Simulation summary

near-interface Si dangling bond with two O and one Si back-bonds at SiO₂ on Si(111), 1.4 Å into the amorphous SiO2 from interface 1, total charge 0, reaction: Si-H + HF → Si-F + H2; HSE06 (remark: one path at one site in one model; an end point may not be fully relaxed; the products have a lower arrangement; not checked against measurements); energy of the final state relative to the neutral passivated site alone and HF in the gas -0.81 eV